ordered Cs0.5Rb0.5Br (R-3m) by r2SCAN → density 3.48 g/cm3, decomposition energy ΔE_d (compound minus competing phases) 6 meV/atom, cohesive energy per atom 3.02 eV per atom
ScFe2Co (R-3m) by PBE → maximum atomic magnetic moment μ_max 2.13 μB, μ_0M_s 1.07 T, abs(P(E_F)) 17 %, energy by which FM order is favored over the best competing order 75 meV per magnetic atom
CsInSn2Te6 (P1) by Slack's formula on r2SCAN+rVV10's elastic constants → κ_L (Slack, 300 K) 0.7 W m⁻¹ K⁻¹
KSn2Cl5 (P21/c) by HSEsol → net magnetization 0.00 μB/atom
HfTiMoN (P4/nmm) by r2SCAN → shear elastic modulus 107 GPa, E-modulus 277 GPa
Cs2AgCuF6 (Fm-3m) by r2SCAN → μ_0M_s 0.00 T
MnAl2O5 (C2/m) by r2SCAN+U (remark: the magnetic order is undecided) → net magnetization 0.38 μB/atom
Be6B2C3 (P-3m1) by r2SCAN → cell volume per atom 6.7 Å³ per atom